DFT results

| Formula | System | Theory | Remark | Mean linear lattice strain if the cell were freed [%] | Lattice strain along c if the cell were freed [%] | Lattice strain perpendicular to c if the cell were freed [%] | Linear lattice strain per dopant density [Å³] | Calculated change in the band gap from the dopants' lattice strain alone [eV] |
|---|---|---|---|---|---|---|---|---|
| InGaZnO4 (R3m) with Pb on 25% of the In sites (3.1×10²¹ cm⁻³) | crystal with Ga and Zn in separate layers, periodic array of neutral dopants, at the undoped r2SCAN lattice | r²SCAN | not checked against measurements | 0.747 | 0.345 | 0.949 | 2.44 | -0.076 |